- ZrO₂:Al (Pca2₁, 12.5% cation-site substitution, 3.12% of O sites vacant for charge balance), in-plane cell vectors of the polar phase's (111) plane scaled by 0% biaxial strain, own orientation of lowest energy, one special quasi-random Zr₂₈Al₄O₆₂ cell: LDA (remark: not checked against measurements; the best-oriented polar phase is strongly distorted) smallest of the three pseudocubic lattice parameters 4.967 Å, intermediate pseudo-cubic cell parameter 5.022 Å, longest pseudocubic lattice parameter 5.168 Å
- amorphous InGaZnO₄ quenched at 3 K/ps, O atom (of a hydroxyl; neighbours Zn at 1.90 Å (which has 4 O), Zn at 1.95 Å (4 O), Zn at 2.03 Å (5 O); H at 1.032 Å; 1.03 Å from the defect) at interstitial H (charge +1; as a hydroxyl; nearest metals Zn at 2.3 Å, Zn at 2.4 Å, Zn at 2.5 Å, Ga at 2.6 Å and In at 2.9 Å): r2SCAN ΔSCF (remark: a learned potential made the glass; includes a lasting rearrangement of the glass; without the cell's charged background, about 0.2 eV higher per unit of positive charge) O 1s binding energy relative to the average for oxygen in the defect-free film 1.09 eV
- amorphous indium gallium zinc oxide with an atomic ratio of In:Ga:Zn = 1:1:4, O atom (bonded to 1 In, 1 Ga and 2 Zn at 1.89 to 2.14 Å), quenched sample no. 5, free of defects: r2SCAN (remark: such values missed their lab check; a learned potential made the glass) ¹⁷O quadrupolar coupling constant C_Q 3.77 MHz, asymmetry η_Q of the quadrupole coupling tensor 0.25
- monoclinic ZrO2 (P21/c), F on O's site next to Nb on Zr's site, charge 0, spin 1, on the O site with 3 Zr at a mean 2.09 Å, about C1 symmetry, nucleus: F with 2 Zr at 2.15 to 2.26 Å and 1 Nb at 2.22 Å, part of the defect, 2.22 Å from the atom with the most spin: HSE06 site spin magnetisation (Voronoi-cell integration) 0.057 electrons, PAW-sphere p spin population of the atom 0.007 electrons
- rutile SnO₂ (P4₂/mnm), defect pair of niobium substituting for tin and indium substituting for tin, most stable configuration of each charge state: DD-r2SCAN (remark: not checked against measurements) relaxation volume of the defect with charge 0 2.2 Å³, slope of the defect formation energy versus biaxial strain in the (001) plane (tensile positive) for charge state 0 -47 meV/%, dE_f/dε (uniaxial stress ∥ [100], tensile ε > 0, q = 0) -9 meV/%
- Ta(110) (clean surface), ordered monolayer of the phosphonic acid C8H19O3P (R-PO(OH)2 → RPO3* + H2, R = octyl), packing density 4.35 molecules/nm², 1 per supercell: optB88-vdW on rev-vdW-DF2 geometries (remark: this kind of calculation missed its lab check; such changes were mostly too negative; noisy by about 0.05 eV) work function shift relative to the uncoated surface -2.13 eV
- wurtzite AlN (P63mc), Mg on Al's site next to Mg on Al's site, charge 0, spin 1, about Cs symmetry, nucleus: Al with 4 N at 1.87 to 1.91 Å, 4.43 Å from the atom with the most spin, mean of 2 alike: HSE06 (remark: the isotropic part lacks core polarization) a_iso(²⁷Al) -12.7 MHz, axial part b of the aluminum-27 hyperfine interaction (A∥ = A_iso + 2b) 0.58 MHz
- initially clean TiO₂-terminated tetragonal SrTiO₃(001) slab with 14.9 HF per square nanometre adsorbed, surface area of 1.21 nm² per cell: r2SCAN+rVV10 (remark: a rebuilt layer, which a real surface needn't reach; from a provisional projection) average ICOHP of uncleaved strontium–oxygen back bonds before the surface is modified (raised surface Sr with 5 added F attached) -0.61 eV, ICOHP on the modified surface averaged over the intact backbonds to O neighbors of a raised surface Sr bearing 5 added F -0.61 eV
- normally bonded Si-N pair near the polar-face 4H-SiC/nitrided SiO₂ interface, 1.2 Å into the 4H-SiC from interface 2, the C face, (000-1), of 4H-SiC against nitrided SiO2, total charge 0, reaction: Si-N + H2 → Si-H + H-N: RPBE (remark: one path at one site in one model; not checked against measurements) ΔE_IS vs. neutral site + H₂(g) 0.67 eV, apparent reaction barrier measured from the isolated neutral site and gaseous H₂ 2.43 eV, FS energy referenced to the separated reactants, neutral site and gas-phase H₂ 1.84 eV
- HfO₂ (Pca2₁), defect pair of a hydrogen interstitial defect and nitrogen substituting for oxygen, net charge +1, electron spin 1/2, host O site with 3 bonds to Hf averaging 2.10 Å, symmetry close to C1: PBEsol on HSE06 geometries (remark: this charge is never the stable one; the electron may be partly the host's own) sum of H atomic spin populations 0.03 electrons, sum of Hf atomic spin populations 0.02 electrons, sum of N atomic spin populations 0.51 electrons, sum of O atomic spin populations 0.44 electrons
- a-SiO₂ (1.4 free OH nm⁻²), etch step (*O)2SiF2 + HF(g) → (*O)SiF3 + *OH (HF breaking the Si-O back bond, with a neighbouring group of the surface as the proton's relay; once the site has reacted with 1 HF), 1.45 nm² slab cell, reaction at the Si with starting bonds of 1.58 and 1.58 Å to F and 1.59 and 1.60 Å to O, of which the 1.60 Å one is cleaved: transition-state theory on HSE06-D3(BJ)//r2SCAN+rVV10 with a ωB97M-V cluster correction (remark: r2SCAN+rVV10 missed its lab check on barriers; in some methods the barrier is that of a needless saddle; one patch of a glass that a learned potential made; one site of one small amorphous model; other bonds change too; the surface is metastable, as it has a lower form) log₁₀ of the surface reaction rate constant k (s⁻¹) from the adsorbed state at 25 °C -10.9, log₁₀ of the surface reaction rate constant k (s⁻¹) from the adsorbed state at 250 °C -0.7
- bimolecular gas-phase exchange MoOCl₃ + SiH₂Cl₂ → MoH(O)Cl₂ + SiHCl₃: ωB97X-D3(BJ) r(Mo–Cl) of the reacting bond in the first reactant 2.24 Å, Mo–Cl Mayer bond order in the first reactant (reacting bond) 1.09, Hirshfeld partial charge on the Mo atom of the first reactant 0.76 e, second reactant's reacting Si–H bond length 1.47 Å, Si-H Mayer BO (reacting bond, reactant 2) 0.94, q_Hirshfeld(Si) in reactant 2 0.35 e
- bare TiN(100) surface, B atom (in B2H5; bonded to 3 H and B, and to Ti of the surface) of the adsorbed product of the step B2H6 → H* + B2H5* (B2H6 dissociates at its B-H bond), adsorption density 0.86 nm⁻²: r2SCAN ΔSCF on r2SCAN+rVV10 geometries (remark: its lab check passed, but had no case like this; the product may have lower forms) B 1s core-level binding energy relative to E_F (calibrated against one experimental peak) 189.44 eV
- Cu(100) (clean surface), ordered monolayer of the alcohol C10H5F17O (R-OH → RO* + ½ H2, R = 1H,1H,2H,2H-perfluorodecyl), packing density 2.63 molecules/nm², 1 per supercell: rev-vdW-DF2 (remark: this kind of calculation missed its lab check; such tilts were far too large) tilt angle of the tails relative to the surface normal 52 degrees
- polar orthorhombic (Pca21) ZrO2 with Sr on 6.25% of the cation sites and compensating vacancies on 3.12% of the O sites, (111) film at -2% biaxial strain, one quasi-random Zr30Sr2O62 cell, uniform polarization reversal with oxygen crossing the cation planes, through Pbcm: r2SCAN+rVV10 anion switching displacement relative to the cations (mean) 0.680 Å, effective anion charge averaged over the switching path -2.00 e
- diamond cubic Si (Fd-3m), Au on Si's site next to Se on Si's site, in its lowest form at each charge: DD-r2SCAN (remark: the spin is unsure) relaxation volume at charge +1, Fermi level at the top of the valence band 8.9 Å³, relaxation volume (charge state +1, electron reservoir at the CBM) 6.2 Å³, dE_f/dε_∥ ((001) biaxial strain, tension positive, charge state +1, E_F = E_VBM) -70 meV/%, strain sensitivity of the defect formation energy under [110] uniaxial tensile stress, signed minimum over orientations (q = +1, Fermi level at VBM) -59 meV/%, upper limit over orientations of the formation energy vs. tensile strain slope, uniaxial stress along [110], charge +1, Fermi energy at the valence band edge -6 meV/%
- W diffusion along the symmetric tilt grain boundary of hcp Ru with boundary plane (11-22) and tilt axis [1-100]: r2SCAN (remark: this method missed its lab check) excess energy of W on a substitutional site over the most favorable W configuration there 0.00 eV, energy of the W–vacancy pair on the Ru lattice sites above the W ground-state configuration there 2.24 eV
- 180-degree domain wall on (11-20) in R3c-phase LiNbO₃, Y wall, -2% biaxial strain perpendicular to the polar axis: HSE06 on r2SCAN+rVV10 geometries (remark: not checked against measurements) calculated band gap (of a single domain, on the supercell's k-mesh) 5.02 eV, calculated band gap (with the walls, on the supercell's k-mesh) 4.54 eV, valence band maximum referenced to the monodomain VBM 0.09 eV, conduction band offset relative to a single domain -0.39 eV
- gaseous Pt(NH2)(acac), name: (acetylacetonato)(amido)platinum: G0W0@ωB97X-D3(BJ)//ωB97X-D3(BJ) (remark: not checked against measurements) E_B of occupied level 25 (numbered from the HOMO, degenerate levels grouped) 26.1 eV, E_B of occupied level 26 (numbered from the HOMO, degenerate levels grouped) 31.8 eV
- beta-Si₃N₄, defect pair of magnesium substituting for silicon and boron substituting for silicon, charge -2, spin 1/2, about Cs symmetry, nucleus: Mg with 4 N at 1.93 to 2.00 Å, part of the defect, 2.0 Å from the atom with the most spin: DD-PBE0 on HSE06 geometries magnesium-25 quadrupole coupling constant eQV_zz/h -6.00 MHz, site spin magnetisation (Voronoi-cell integration) 0.000 electrons
- Gd:ZrO₂ in the antipolar Pbca phase, 12.5 cation% Gd, with compensating V_O on 3.12% of O sites, in-plane cell vectors of the polar phase's (001) plane scaled by 0% biaxial strain, own orientation of lowest energy, one special quasi-random Zr₂₈Gd₄O₆₂ cell: r2SCAN (remark: not checked against measurements; a more distorted form of the stress-free polar phase is lower) relative energy with respect to the ferroelectric Pca2_1 film -11.4 meV per formula unit
- a single Ti adatom on Ir(100): transition-state theory on PBEsol with r2SCAN+rVV10's prefactor (remark: the same calculation in r2SCAN+rVV10 missed its lab check on barriers; the prefactor is assumed, and may be tenfold off) atomic exchange rate per path, adatom with surface atom, at 25 °C 2.3e-17 s⁻¹, atomic exchange rate per path, adatom with surface atom, at 100 °C 1.7e-11 s⁻¹, atomic exchange rate per path, adatom with surface atom, at 250 °C 7.9e-05 s⁻¹, atomic exchange rate per path, adatom with surface atom, at 400 °C 0.40 s⁻¹
- CuAu-type In₀.₅Ga₀.₅As, tantalum substituting for gallium, In and Ga in alternate (001) planes (the real alloy is mostly random), charge +2, atom: In with 4 As at 2.61 to 2.70 Å, 4.2 Å from the defect: PBEsol ΔSCF on r2SCAN geometries (remark: such values missed their lab check, which had only other elements; one k-point can split like atoms by about 0.3 eV) In 3d core-level shift relative to the perfect crystal 0.43 eV
- decomposition of surface-bound SiF₃CH₃ to surface-bound SiF₂CH₃ and fluorine adatom on Pt(111): optB88-vdW//rev-vdW-DF2 (remark: the same calculation in rev-vdW-DF2 missed its lab check) activation energy from the adsorbed reactant 1.26 eV, transition-state energy relative to the gas-phase reactant 0.85 eV